Calculated properties

We ran transition-state theory on rev-vdW-DF2//r2SCAN+rVV10 on the reaction O-SiH3* + HCOOH → O-SiH2(O2CH)* + H2 (co-reactant's ligand exchange; following O-H* + SiH3(NiPr2) → O-SiH3* + HNiPr2; the grafted Si is bonded to one O of the surface) on α-cristobalite SiO$_{2}$(101) at a hydroxyl coverage of 4.9 nm⁻² (one OH per silanol Si) (1.63 nm² cell) (remark: r2SCAN+rVV10 missed its lab check on barriers) and found that its log10 of the rate of crossing the barrier in s⁻¹ (from the gas at 1 Torr, per free site, 100 °C) is -6.6, its log10 of the rate of crossing the barrier in s⁻¹ (from the gas at 1 Torr, per free site, 200 °C) is -5.2, its log10 of the rate of crossing the barrier in s⁻¹ (from the gas at 1 Torr, per free site, 300 °C) is -4.3, its log10 of the rate of crossing the barrier in s⁻¹ (from the gas at 1 Torr, per free site, 400 °C) is -3.6, its log10 of the rate constant of crossing the barrier in s⁻¹ (from the adsorbed state, 100 °C) is -4.3 and its log10 of the rate constant of crossing the barrier in s⁻¹ (from the adsorbed state, 200 °C) is -1.0.